{"formula": "MnFeCo2", "sg": "Immm", "xc": "DFT-PBEsol", "DOS within ~0.4 eV of E_F [states/eV per atom]": 1.112, "DOS spin polarization near E_F [%]": -9.55, "max. atomic spin moment m_s [Bohr magnetons]": 2.659}
{"formula": "Si3Sn", "sg": "P3m1", "xc": "PET-MAD-S 1.6 (machine-learned potential)", "V/N [Å^3/atom]": 24}